{"compound": "boundary between matrix and twin for (411) twinning in C11b-phase WSi₂", "method": "RPBE", "remark": "not checked against measurements", "GBE (grain boundary energy) [J/m2]": 1.804}
{"compound": "4H-polytype SiC(0001̄) otherwise covered by H", "system": "reaction C2H2(g) → C2H2* (addition to dangling bonds; one C atom bonds to each site) at two neighbouring top atoms (bare C and bare C), in-plane supercell area 0.98 nm²", "method": "r2SCAN+rVV10", "remark": "this method missed its lab check on barriers; a spin crossing wasn't calculated; its electronic state is in doubt", "Ea (relative to the adsorbed state) [eV]": 0.13, "apparent barrier referenced to separated reactants [eV]": -0.10, "reverse activation energy [eV]": 4.29}